Simulation summary

the bcc W (110)/rhombohedral HgIn (11-20) interface was studied in r2SCAN+rVV10, where its work of separation per unit area equals 2.67 J m-2, its shortest film–substrate distance equals 2.83 Å and its contact potential difference Φ(W) − Φ(HgIn) equals 0.913 eV.

P4mm PbTiO3(100) on P-4m2 CdZnTe2(001) [zincblende (100)] was studied in r2SCAN+rVV10 with HSE06 band edges, where its valence-band offset (PbTiO3 minus CdZnTe2) equals -1.98 eV and its conduction-band offset (PbTiO3 minus CdZnTe2) equals -0.648 eV.

the rhombohedral Th3N4 (0001)/cubic Si (111) interface was studied in r2SCAN+rVV10, where its work of separation per unit area equals 2.67 J m-2, its shortest film–substrate distance equals 1.75 Å and its interface dipole barrier equals -0.928 eV.

GaP (100) with a ZrSi overlayer was studied in r2SCAN meta-GGA, where its γ_int equals 0.835 J m-2.

1L-PtO2/1L-SnS2 was studied in HSE06 with r2SCAN's spin-orbit shift, where its calculated band gap Eg of SnS2 equals 2.46 eV and its calculated band gap Eg of PtO2 equals 3.43 eV.

Within r2SCAN+rVV10 with HSE06 band edges, a fcc Au (111)/orthorhombic SiS2 (010) Schottky contact (remark: this method failed a lab check: a barrier's change between two metals on one substrate) is found to have an n-type SBH of 1.47 eV and a p-type SBH of 2.41 eV.

a fcc Al (111)/fluorite CaF2 (111) Schottky contact was studied in r2SCAN+rVV10 with HSE06 band edges (remark: this method failed a lab check: a barrier's change between two metals on one substrate), where its n-type SBH equals 2.72 eV and its p-type SBH equals 6.77 eV.

Within r2SCAN with hybrid band edges, a HfO1.22N0.52 gate dielectric on GaN (remark: a learned potential made the glass; this method failed a lab check: barrier for electrons) is found to have a conduction band offset (HfO1.22N0.52 minus GaN) of 0.974 eV.

the hexagonal MoSe2 (0001)/trigonal CaMg2Sb2 (0001) interface, coincidence cell 2 was studied in r2SCAN+rVV10 with HSE06 band edges, where its valence-band offset (MoSe2 minus CaMg2Sb2) equals -1.10 eV and its conduction-band offset (MoSe2 minus CaMg2Sb2) equals -0.877 eV.

Within r2SCAN+rVV10, Sb(0001) on NaCl(001) (rock salt structure) (remark: this method failed a lab check: a work of adhesion's change between two substrates) is found to have an interface separation energy of 0.210 J m-2, a Wad (capped at 2γ_metal) of 0.215 J m-2 and a contact angle θ of 107 deg.

the SrTi/ZrO2 interface was studied in r2SCAN with HSE06 band edges (remark: a learned potential made the glass; doubtful), where its p-type SBH equals 4.36 eV.

Within r2SCAN+rVV10, P63/mmc Ti3Al(0001) on P63/mmc TaS2(0001) is found to have a work of separation per unit area of 3.02 J m-2, a shortest film–substrate distance of 2.31 Å and a contact potential difference Φ(Ti3Al) − Φ(TaS2) of -1.77 eV.